Formula, Space group, System, expt., Functional, Remark, Result
YScO3, Pnma, -, "YScO3 (phase not stated): band gap = 5.8 eV (film, co-sputtered on Ge)", hybrid DFT (HSE06), -, calculated band-gap energy 6.33 eV
CaZr2Ir2, I4/mmm, (001) surface, -, DFT (r2SCAN), -, electron work function 2.99 eV
manganese nickel nitride antiperovskite, -, -, -, DFT (r2SCAN), -, modulus of elasticity in shear 85 GPa; Young's modulus 212 GPa
Sc₂TeSe₂, Fddd, -, -, r²SCAN+rVV10, -, cell volume per atom 25.9 Å³ per atom
Rb₂Te₅, C2/m, -, -, hybrid DFT (HSE06), -, calculated smallest direct gap 1.09 eV
TiCo7, Fm-3m, -, -, DFT (PBEsol), -, theoretical density 8.86 g/cm³; energy above the lowest-energy combination of other phases 59 meV per atom; DOS at the Fermi level 1.28 per eV per atom
ZrSeS, P3m1, -, -, r²SCAN+rVV10, -, E_f -1.68 eV/atom
ZrSnO₄, P2/c, reaction: cathode_Li, -, "the RPA on a reaction (on r²SCAN's orbitals, with some energies from r²SCAN)", from its rivals, average potential for lithium uptake down to 1.5 V in the random phase approximation 1.82 V
Zn2Sn2SbP3, C2, -, -, AMSET (on r²SCAN's bands), -, electron mobility (μe) of the cell's absorber 4266.3 cm²/Vs; hole mobility in the cell 541.0 cm²/Vs
YMgIn, P6̄2m, -, -, hybrid DFT (HSE06), -, calculated band-gap energy 0.00 eV
GaRuO₄, P2₁/c, -, -, DFT (r2SCAN), -, E_f -1.47 eV/atom
TlBa2Cr2F11, I4/mmm, -, -, r²SCAN+U, -, B0 43 GPa